DFT results

| crystal | space group | theory | result |
|---|---|---|---|
| rhombohedral C4NiS8Ta8 | R-3m, #166 | r²SCAN | mean Bader charge (Ni) 0.83 e; mean Bader charge (Ta) 1.90 e; mean Bader charge (C) -2.05 e; mean Bader charge (S) -0.98 e |
| CaScAlSiO6 | P21/c | r²SCAN | mean Bader charge (Ca) 1.63 e; mean Bader charge (Sc) 2.13 e; mean Bader charge (Al) 2.57 e; mean Bader charge (Si) 3.32 e; mean Bader charge (O) -1.61 e |
| triclinic C16H12F6N2O2Pd | P-1, #2 | r²SCAN+rVV10 | mean Bader charge (N) -1.24 e; mean Bader charge (H) 0.07 e; mean Bader charge (Pd) 0.92 e; mean Bader charge (C) 0.44 e; mean Bader charge (O) -1.14 e; mean Bader charge (F) -0.68 e |
| trigonal Ba3InNb2O9 | P-3m1, #164 | r²SCAN | mean Bader charge (Ba) 1.58 e; mean Bader charge (In) 1.98 e; mean Bader charge (Nb) 2.66 e; mean Bader charge (O) -1.34 e |
| triclinic Ba9N12Ta2 | P-1, #2 | r²SCAN | mean Bader charge (Ba) 1.37 e; mean Bader charge (Ta) 2.28 e; mean Bader charge (N) -1.40 e |
| hexagonal As3Ga3Ti10 | P-62m, #189 | r²SCAN | mean Bader charge (Ti) 1.07 e; mean Bader charge (Ga) -1.72 e; mean Bader charge (As) -1.86 e |
| orthorhombic Cl2Cs2F2Pd | Cmmm, #65 | r²SCAN+rVV10 | mean Bader charge (Cs) 0.89 e; mean Bader charge (Pd) 0.83 e; mean Bader charge (Cl) -0.59 e; mean Bader charge (F) -0.72 e |
| tetragonal FrH2Na | P4/nmm, #129 | r²SCAN | mean Bader charge (Fr) 0.75 e; mean Bader charge (Na) 0.83 e; mean Bader charge (H) -0.79 e |
| cubic Ba2CoO6U | Fm-3m, #225 | r²SCAN+U | mean Bader charge (Ba) 1.60 e; mean Bader charge (Co) 1.43 e; mean Bader charge (U) 2.89 e; mean Bader charge (O) -1.25 e |
| tetragonal Rh2Ti3Zr | P4mm, #99 | r²SCAN | mean Bader charge (Zr) 0.60 e; mean Bader charge (Ti) 0.91 e; mean Bader charge (Rh) -1.61 e |
| tetragonal CrIr2Mg | P4/mmm, #123 | r²SCAN | mean Bader charge (Mg) 1.61 e; mean Bader charge (Cr) 1.13 e; mean Bader charge (Ir) -1.37 e |
| monoclinic LiCm2OsO6 | P2_1/c, #14 | r²SCAN | mean Bader charge (Li) 0.91 e; mean Bader charge (Cm) 2.14 e; mean Bader charge (Os) 2.23 e; mean Bader charge (O) -1.24 e |
| Hf3Co6Si2 | Im-3m | r²SCAN | mean Bader charge (Hf) 1.38 e; mean Bader charge (Co) -0.56 e; mean Bader charge (Si) -0.40 e |
| TaMoNi14 | P4/mmm | r²SCAN | mean Bader charge (Ta) 1.37 e; mean Bader charge (Mo) 0.80 e; mean Bader charge (Ni) -0.15 e |
| tetragonal MoNb2 | I4/mmm, #139 | r²SCAN | mean Bader charge (Nb) 0.31 e; mean Bader charge (Mo) -0.63 e |
| tetragonal Mg4Pd3Sn8 | P-4m2, #115 | r²SCAN | mean Bader charge (Mg) 1.56 e; mean Bader charge (Pd) -1.24 e; mean Bader charge (Sn) -0.31 e |
| orthorhombic CuNa2Se2 | Cmc2_1, #36 | r²SCAN | mean Bader charge (Na) 0.85 e; mean Bader charge (Cu) 0.41 e; mean Bader charge (Se) -1.05 e |
| rhombohedral S3Sc2 | R-3c, #167 | r²SCAN | mean Bader charge (Sc) 1.90 e; mean Bader charge (S) -1.26 e |
| triclinic C28H28CoN2O12 | P-1, #2 | r²SCAN+rVV10 | mean Bader charge (N) -1.35 e; mean Bader charge (H) 0.26 e; mean Bader charge (Co) 1.45 e; mean Bader charge (C) 0.33 e; mean Bader charge (O) -1.26 e |
| monoclinic La2NaO6Pt | P2_1/c, #14 | r²SCAN | mean Bader charge (Na) 0.86 e; mean Bader charge (La) 2.17 e; mean Bader charge (Pt) 1.74 e; mean Bader charge (O) -1.16 e |
| orthorhombic Ni2SbY6 | Immm, #71 | r²SCAN | mean Bader charge (Y) 1.09 e; mean Bader charge (Ni) -2.17 e; mean Bader charge (Sb) -2.21 e |
| monoclinic B4Ir3Rh3Y2 | P2/m, #10 | r²SCAN | mean Bader charge (Y) 1.78 e; mean Bader charge (Rh) -0.44 e; mean Bader charge (Ir) -0.71 e; mean Bader charge (B) -0.03 e |
| hexagonal Ca2In3Pd | P6_3/mmc, #194 | r²SCAN | mean Bader charge (Ca) 1.34 e; mean Bader charge (Pd) -1.12 e; mean Bader charge (In) -0.52 e |
| tetragonal Rh4Ru5 | I4/mmm, #139 | r²SCAN | mean Bader charge (Ru) 0.12 e; mean Bader charge (Rh) -0.15 e |
| orthorhombic BBrF4Sr | Pmn2_1, #31 | r²SCAN | mean Bader charge (Sr) 1.71 e; mean Bader charge (B) 2.52 e; mean Bader charge (Br) -0.77 e; mean Bader charge (F) -0.86 e |
| Ba2NiRuGa6 | R-3m | r²SCAN | mean Bader charge (Ba) 1.16 e; mean Bader charge (Ni) -0.65 e; mean Bader charge (Ru) -0.93 e; mean Bader charge (Ga) -0.12 e |
| cubic Ir7V | Fm-3m, #225 | r²SCAN | mean Bader charge (V) 1.39 e; mean Bader charge (Ir) -0.20 e |
| Nb3Mn2Al3 | Immm | r²SCAN | mean Bader charge (Nb) 0.10 e; mean Bader charge (Mn) -0.32 e; mean Bader charge (Al) 0.12 e |
| AlB12C2 | Cm | r²SCAN | mean Bader charge (Al) 2.41 e; mean Bader charge (B) 0.20 e; mean Bader charge (C) -2.43 e |
| cubic Pd12W | Im-3, #204 | r²SCAN | mean Bader charge (W) 1.33 e; mean Bader charge (Pd) -0.11 e |
| HfPtCuAl | F-43m | r²SCAN | mean Bader charge (Hf) 1.72 e; mean Bader charge (Pt) -2.65 e; mean Bader charge (Cu) -0.59 e; mean Bader charge (Al) 1.52 e |
| orthorhombic GdSn2 | Cmcm, #63 | r²SCAN | mean Bader charge (Gd) 1.39 e; mean Bader charge (Sn) -0.70 e |